{"formula": "amorphous SiO2 with 4.1 OH per nm²", "case": "(cyclopentadienyl)tris(dimethylamido)hafnium adsorbed on a full inhibitor layer of pivalic acid (bound by tBuCOOH + OH* → C5H9O2* + H2O; 2.8 per nm²), less one molecule per cell,, 1.45 nm² cell", "xc": "transition-state theory on ωB97M-V//r²SCAN+rVV10", "remark": "not checked against measurements; one patch of a glass that a learned potential made; the slab has a lower form; with estimated vibrations", "activation energy of non-dissociative desorption at 250 °C (Arrhenius) [eV]": 1.03, "lg(k_des/s⁻¹), molecular desorption, T = 150 °C": 6.8, "lg(k_des/s⁻¹), molecular desorption, T = 250 °C": 9.1, "lg(k_des/s⁻¹), molecular desorption, T = 350 °C": 10.7}
{"formula": "underdense amorphous InGaZnO₄ of density 4.75 g/cm³", "case": "Ga atom (bonded to 4 O; 3.96 Å from the defect) at an O vacancy holding two H (charge +2; as one H on metal and a hydroxyl; the missing O was bonded to 2 In and 1 Zn; nearest metals In at 2.0 Å, Zn at 2.5 Å, Zn at 2.8 Å, Zn at 3.7 Å and Ga at 4.0 Å)", "xc": "DFT (r2SCAN)", "remark": "such values missed their lab check; a learned potential made the glass; includes a lasting rearrangement of the glass; the sign means little, as η is near 1", "⁷¹Ga quadrupole coupling constant (C_Q) [MHz]": 21.8, "asymmetry ηQ of the quadrupole coupling tensor": 0.94}
{"formula": "LuNiAl₄", "sg": "Cmcm, orthorhombic", "case": "r2SCAN cell and atomic positions, with b > c > a", "xc": "HSE06 + Boltzmann transport with a constant mean free path", "remark": "the same calculation in r2SCAN missed its lab check; so anisotropic that a polycrystal's value can lie far from the mean", "nH(295 K) from the magnitude of the mean Hall coefficient [×10²² cm⁻³]": 3.19, "μH/λ at 295 K (mean free path λ in nm) [cm²/(V s)]": 1.19}
{"formula": "amorphous oxide of In and Zn in the atomic ratio 1:1", "case": "In atom (neighbours O at 2.11, 2.14, 2.18, 2.23 and 2.32 Å; nearest metal Zn at 3.03 Å; 4.65 Å from the defect) at an O vacancy (charge +1; the missing O was bonded to 2 In and 1 Zn; nearest metals In at 1.9 Å, In at 2.0 Å, Zn at 2.1 Å, Zn at 3.4 Å and Zn at 3.4 Å)", "xc": "DFT (r2SCAN)", "remark": "a learned potential made the glass; it may ionize in a larger cell; this form is never the stable one in HSE06", "integrated s spin density within the atom's PAW sphere [electrons]": 0.005, "p-projected spin density integrated over the atomic PAW sphere [electrons]": 0.003, "d contribution to the atomic spin moment inside the PAW sphere [electrons]": 0.000}
{"formula": "bare TiN(100) surface", "case": "tetrakis(dimethylamido)hafnium adsorbed on a full inhibitor layer of bis(dimethylamino)dimethylsilane (bound by SiMe2(NMe2)2 → SiC4H12N* + C2H6N*; 1.1 per nm²), less one molecule per cell,, in-plane cell area 1.78 nm²", "xc": "transition-state theory on optB88-vdW//r²SCAN+rVV10", "remark": "not checked against measurements; with estimated vibrations", "activation energy of non-dissociative desorption at 250 °C (Arrhenius) [eV]": 2.93, "lg(k_des/s⁻¹), molecular desorption, T = 150 °C": -10.5, "lg(k_des/s⁻¹), molecular desorption, T = 250 °C": -3.8, "lg(k_des/s⁻¹), molecular desorption, T = 350 °C": 0.7}
{"formula": "amorphous HfO₂ with 6.7×10¹⁴ F atoms/cm²", "case": "reaction Hf* + 4 F* + NH3(g) → Hf vacancy + HfF4(NH3)(g) at a top Hf atom (originally bonded to 5 F and 1 O), 1.19 nm² slab cell", "xc": "HSE06-D3(BJ)//r²SCAN+rVV10", "remark": "not checked against measurements; one patch of a glass that a learned potential made; the surface is metastable, as it has a lower form", "ΔE_overall per atom removed [eV]": 2.92}
{"formula": "zinc blende AlP", "sg": "F-43m, cubic", "case": "Ni interstitial", "xc": "r²SCAN with HSE06 band edges", "remark": "a lower state may be missing; less sure for a partly filled d or f shell; a charge may not be stable", "double donor level (+/2+) above Ev [eV]": 0.09, "double donor level (+/2+) below Ec [eV]": 2.19}
{"formula": "Br–Rh pair (neutral atoms, isolated)", "case": "lowest potential curve found, separated-atom asymptote set to zero", "xc": "scalar-relativistic PBE0", "remark": "not checked against measurements", "interaction energy at a separation of 1.5 Å [eV]": 14.78, "interaction energy at a separation of 1.6 Å [eV]": 7.987, "interaction energy at a separation of 1.8 Å [eV]": 0.849, "interaction energy at a separation of 2 Å [eV]": -1.947, "interaction energy at a separation of 2.2 Å [eV]": -2.986}
{"formula": "Zr(NEtMe)4 adsorbed on hydroxylated monoclinic ZrO2(-111), with 4.5 bridging OH per nm²", "case": "non-dissociative adsorption, θ = 0.75 nm⁻²", "xc": "ωB97M-V//r²SCAN+rVV10", "remark": "not checked against measurements; a bond of the surface opens", "Ead (negative values indicate attraction to the surface) [eV]": -2.54}
{"formula": "ZnTe", "sg": "F-43m", "case": "coherent twin boundary on (111), a rotation twin, repeated every 36 Å", "xc": "HSE06 on r²SCAN geometries", "remark": "not checked against measurements; a shift away from the gap comes only from the repetition", "computed BGN [eV]": -0.002, "valence band maximum relative to that of the perfect crystal [eV]": 0.004, "ΔEc relative to the perfect crystal (positive = higher in energy) [eV]": 0.006}
{"formula": "an isolated pair of neutral N and As atoms", "case": "lowest electronic state found", "xc": "scalar-relativistic r²SCAN", "ε_HOMO(R = 1.5 Å) [eV]": -7.61}
{"formula": "ordered Ge₀.₂₅Si₀.₇₅", "sg": "P-4m2, tetragonal", "case": "Cu substituting for Ge, ordered alloy", "xc": "DD-RSH-CAM", "nearest-neighbour Cu–Si distance, charge state 0 [Å]": 2.32, "Cu displacement from the ideal lattice site, charge state 0 [Å]": 0.01, "nearest-neighbour Cu–Si distance, charge state -1 [Å]": 2.28, "Cu displacement from the ideal lattice site, charge state -1 [Å]": 0.07, "nearest-neighbour Cu–Si distance, charge state -2 [Å]": 2.27, "Cu displacement from the ideal lattice site, charge state -2 [Å]": 0.04}
{"formula": "isolated system of two neutral sodium atoms", "case": "head-on approach along the lowest potential curve found, at the stated c.m. energy", "xc": "scalar-relativistic ωB97M-V", "remark": "not checked against measurements", "distance of closest approach at 1000 eV [Å]": 0.3275, "distance of closest approach at 3000 eV [Å]": 0.1954}
{"formula": "wurtzite AlN with Sc on 41.7% of the cation sites", "case": "(0001) film at -2% biaxial strain, one quasi-random Al28Sc20N48 cell", "xc": "DFT-PBEsol", "remark": "not checked against measurements", "open-circuit LA velocity along c, vL^D [km/s]": 8.37}
{"formula": "C₂H₄⁺ + Rh(C₂H₄) + 2e⁻ fragmentation channel of gas-phase Rh(C₂H₄)₂ under electron impact", "xc": "r²SCAN-D4//ωB97X-D3(BJ)", "remark": "not checked against measurements", "thermochemical threshold at 0 K [eV]": 11.82}
{"formula": "gas-phase dissociation HfCl3(NHMe)⁻ → HfCl3 + NHMe⁻", "xc": "ωB97M-V//ωB97X-D3(BJ)", "remark": "not checked against measurements", "dissociation energy at 0 K [eV]": 4.67}
{"formula": "hydrogen interstitial defect in amorphous In-Ga-Zn oxide of metal composition In:Ga:Zn = 1:1:4", "case": "156-atom model no. 3, EF = E_CBM, chemical potential from ½H₂", "xc": "HISS", "remark": "a learned potential made the glass; not checked against measurements", "formation energy at the most stable site in charge state +1 [eV]": -0.61, "formation energy at the energetically preferred site for net charge -1, taking only the hydride form for the -1 state [eV]": 0.23, "formation energy of a hydroxyl with two nearby trapped electrons at the most stable site in charge state -1 [eV]": 0.24}
{"formula": "CH₂CH(C)O on the (321) surface of molybdenum", "xc": "rev-vdW-DF2", "remark": "this method missed its lab check", "E_form (ref. CH₄(g), H₂O(g), H₂(g)) [eV]": 1.49}
{"formula": "gas-phase reaction B(OiPr)3 → B(OH)(OiPr)2 + propene", "xc": "PBE0-D3(BJ)", "remark": "not checked against measurements", "ΔH‡_298K for a single step [kJ/mol]": 253.2, "STS − S_reactants at 298 K and 1 bar, single step [J/(mol K)]": 14}
{"formula": "an isolated pair of neutral Pt atoms", "case": "lowest electronic state found, relative to the separate atoms", "xc": "scalar-relativistic ωB97M-V", "remark": "not checked against measurements", "interaction energy at a separation of 1 Å [eV]": 328.8, "interaction energy at a separation of 1.1 Å [eV]": 203.1}
{"formula": "reaction Co(iPr-amd)2* → Co(CH3CH(CH3)NC(CH2)NCH(CH3)CH3)(iPr-amd)* + H* on Si-terminated CoSi2(111) precovered with 5.4 Cl per nm²", "case": "1.49 nm² cell, iPr-amd: N,N'-diisopropylacetamidinate", "xc": "harmonic transition-state theory on r²SCAN+rVV10//rev-vdW-DF2", "remark": "the same calculation in rev-vdW-DF2 missed its lab check on clean surfaces' barriers; may be too fast, as any rise to the separated fragments isn't counted; may be bound too weakly, as this method favours another spin", "log10 of the reactive sticking probability at 300 °C, assuming no blocking by the layer": -6.3}
{"formula": "SiHI₃ on the Si-terminated (111) surface of C54-phase TiSi₂", "xc": "optB88-vdW//rev-vdW-DF2", "remark": "the same calculation in rev-vdW-DF2 missed its lab check; some starts fell apart, so it may be short-lived", "adsorption energy, with more negative values meaning stronger binding [eV]": -0.75, "E_form (ref. HI(g), SiH₄(g), H₂(g)) [eV]": -2.82}
{"formula": "S in place of one Ta atom 4.0 Å below the Al-terminated Al3Ta(110) surface", "case": "S relaxes off the site", "xc": "rev-vdW-DF2", "z(S) − z(top atoms of clean surface) [Å]": -3.87, "distance of S from the ideal lattice position [Å]": 0.97, "d_min(S–Al) [Å]": 2.36, "q_Bader(S) [e]": -1.93, "max. host atom displacement [Å]": 0.19}
{"formula": "clean (111) surface of bixbyite In₂O₃", "case": "ligand transfer O* + BBr3 → O-BBr2* + Br*, which hands Br to a top In atom (originally bonded to 5 O), 1.78 nm² slab cell", "xc": "RPBE//r²SCAN+rVV10", "remark": "not checked against measurements; a higher saddle may lie on the way; the barrier may be largely the molecule's release from another site; the ligand ends on another atom; the saddle covers only a later part of the step; the saddle covers only part of the step", "reverse activation barrier, Ea,rev [eV]": 0.09}